At the LAK on r2SCAN geometries level, an In atom (bonded to 5 O; 2.89 Å from the defect) (the lower in coupling of 2 such) at interstitial H (charge -1; as H on metal; nearest metals In at 1.8 Å, Ga at 2.3 Å, In at 2.9 Å, In at 2.9 Å and In at 3.7 Å) in amorphous InGaZnO_x (In/Ga/Zn molar ratio 10/1/1) (remark: such values missed their lab check, which had only other elements; a learned potential made the glass; usually not the lowest form at this charge) shows a ¹¹⁵In nuclear quadrupole coupling constant (C_Q) of -222 MHz. At the LAK on r2SCAN geometries level, an In atom (bonded to 6 O; 3.68 Å from the defect) at an O vacancy (charge 0; the missing O was bonded to 4 In; nearest metals In at 2.0 Å, In at 2.0 Å, In at 2.5 Å, In at 2.6 Å and In at 3.3 Å) in indium zinc oxide (amorphous, 2 In per 1 Zn) (remark: such values missed their lab check, which had only other elements; a learned potential made the glass; it may ionize in a larger cell; includes a lasting rearrangement of the glass) shows a ¹¹⁵In nuclear quadrupole coupling constant (C_Q) of -192 MHz.